First-principles data

Formula & Symmetry & Functional & B$_0$ [GPa] & experiment \\
\hline
Rh2GaAs & P21 & r²SCAN+rVV10 & 117 & - \\
TlIn$_5$GaO$_9$F$_3$ & P1, No. 1 & r²SCAN+rVV10 & 159 & - \\
CaRe$_8$Ru$_{47}$ & P$\bar{6}$m2, No. 187 & DFT-r2SCAN & 327 & - \\
Zn$_4$FeAlO$_7$ & P2/m, No. 10 & r²SCAN+U & 58 & - \\
WNi$_6$Sb & P$\bar{3}$m1, No. 164 & DFT-r2SCAN & 211 & - \\
BaSrPt$_2$O$_6$ & P31m, No. 157 & DFT-r2SCAN & 80 & - \\
CaLaAsTe & R3m, No. 160 & r²SCAN+rVV10 & 53 & - \\
MnPt$_3$Se$_7$ & P$\bar{3}$, No. 147 & r²SCAN+rVV10 & 54 & - \\
Ta$_4$VW$_2$Sn$_2$ & I4/mmm, No. 139 & DFT-r2SCAN & 138 & - \\
KHgF$_3$ & Pm$\bar{3}$m, No. 221 & DFT-r2SCAN & 60 & - \\
Ta$_2$MoN$_3$ & P$\bar{6}$2m, No. 189 & DFT-r2SCAN & 356 & - \\
ZnGeSe$_3$ & P222$_1$, No. 17 & DFT-r2SCAN & 37 & - \\
TlB$_3$O$_5$ & C2/c, No. 15 & DFT-r2SCAN & 69 & - \\
TiCl$_4$ & P2$_1$/c, No. 14 & r²SCAN+U & 4 & - \\
RbV4O10 & Immm & DFT-r2SCAN & 36 & - \\
Ca$_2$YB$_2$N$_4$Cl & P$\bar{3}$m1, No. 164 & DFT-r2SCAN & 79 & - \\
CaRhO$_3$ & R$\bar{3}$, No. 148 & DFT-r2SCAN & 148 & - \\
Sr$_3$Sn$_2$Se$_2$S$_3$ & R$\bar{3}$m, No. 166 & DFT-r2SCAN & 52 & - \\
In & P4$_1$32, No. 213 & r²SCAN+rVV10 & 40 & In (I4/mmm): bulk modulus 39.3 GPa (298 K) \\
BaSiO$_3$ & P6$_3$/mmc, No. 194 & DFT-r2SCAN & 108 & - \\
Sr10PbBi4HfO24 & P-1 & DFT-r2SCAN & 116 & - \\
Tl$_2$MgRh$_3$O$_8$ & P6$_3$/mmc, No. 194 & DFT-r2SCAN & 68 & - \\
Sr$_7$Cu$_{24}$PtO$_{32}$ & Cmm2, No. 35 & r²SCAN+U & 94 & - \\
Na2(BH4)Br & I41/a & r²SCAN+rVV10 & 24 & - \\
Sr$_4$PdSe$_3$ & P$\bar{6}$m2, No. 187 & r²SCAN+rVV10 & 44 & - \\
LuCu & Cmcm, No. 63 & DFT-r2SCAN & 80 & - \\
Hf$_3$SnO$_8$ & Pmmm, No. 47 & DFT-r2SCAN & 221 & - \\
Gd12Ga4O23 & Pm & DFT-r2SCAN & 137 & - \\
InSn$_2$Te$_2$I & Cmcm, No. 63 & r²SCAN+rVV10 & 25 & - \\
Ca$_2$Ni$_7$Rh$_3$ & P6/mmm, No. 191 & DFT-r2SCAN & 144 & - \\
Au3Ge2P4 & C2/c & DFT-r2SCAN & 89 & - \\
CsTi$_3$O$_6$ & C2/m, No. 12 & DFT-r2SCAN & 77 & - \\